{"compound": "polar orthorhombic (Pca21) ZrO2 with Sc on 12.5% of the cation sites and Mo on 6.25% of the cation sites", "system": "stress-free, one quasi-random Zr26Sc4Mo2O64 cell", "method": "r²SCAN+rVV10", "remark": "not checked against measurements", "mean high-frequency relative permittivity": 5.20}
{"compound": "vanadium and nitrogen co-doped monoclinic ZrO2 (P21/c) with cation-site and anion-site dopant fractions of 6.25% and 3.12% respectively", "system": "zero external stress, random alloy modelled by one Zr30V2O62N2 SQS", "method": "DFT-PBEsol", "remark": "not checked against measurements", "mean high-frequency relative permittivity": 5.52}
{"compound": "gallium-doped Hf0.25Zr0.75O2, monoclinic P21/c polymorph, 12.5% cation-site substitution, 3.12% of O sites vacant as compensation", "system": "zero external stress, random alloy modelled by one Zr21Hf7Ga4O62 SQS", "method": "r²SCAN+rVV10", "remark": "not checked against measurements", "mean high-frequency relative permittivity": 4.66}
{"compound": "HfO2 with the monoclinic P21/c structure and dual cation substitution by Sc (12.5%) and Mo (6.25%)", "system": "zero external stress, random alloy modelled by one Hf26Sc4Mo2O64 SQS", "method": "DFT-r2SCAN", "remark": "not checked against measurements", "mean high-frequency relative permittivity": 4.82}
{"compound": "ZrO2 with the monoclinic P21/c structure and dual cation substitution by Mg (6.25%) and Ta (12.5%)", "system": "zero external stress, random alloy modelled by one Zr26Ta4Mg2O64 SQS", "method": "DFT-PBEsol", "remark": "not checked against measurements", "mean high-frequency relative permittivity": 5.30}
{"compound": "magnesium-doped Hf0.25Zr0.75O2, monoclinic P21/c polymorph, 6.25% cation-site substitution, 3.12% of O sites vacant as compensation", "system": "zero external stress, random alloy modelled by one Zr23Hf7Mg2O62 SQS", "method": "DFT (LDA)", "remark": "not checked against measurements", "mean high-frequency relative permittivity": 5.05}
{"compound": "Al/H co-substituted polar orthorhombic ZrO2, Al at 6.25% of the cation sublattice and H at 3.12% of the anion sublattice", "system": "zero external stress, random alloy modelled by one Zr30Al2O62H2 SQS", "method": "DFT-PBEsol", "remark": "not checked against measurements", "mean high-frequency relative permittivity": 5.45}
{"compound": "P21/c HfO2 with 6.25% La on the cation sublattice, 1.56% compensating vacancies on the O sublattice and sequential dopant filling of adjacent (010) cation planes (indexed in the polar cell)", "system": "variable-cell relaxation to zero stress, Hf30La2O63 supercell", "method": "DFT-r2SCAN", "remark": "not checked against measurements", "mean high-frequency relative permittivity": 4.54}
{"compound": "tetragonal (P42/nmc) Hf0.75Zr0.25O2 with Ga on 12.5% of the cation sites and compensating vacancies on 3.12% of the O sites", "system": "stress-free, one quasi-random Hf21Zr7Ga4O62 cell", "method": "DFT-HSE06", "remark": "not checked against measurements; the tetragonal cell is distorted, and is tetragonal only on average", "mean high-frequency relative permittivity": 4.40}